Calculations on Mo4C3 (space group R3m) with HSE yield a density of electronic states g(E) within roughly 0.2 eV on either side of the Fermi level of 0.391 states/eV per atom.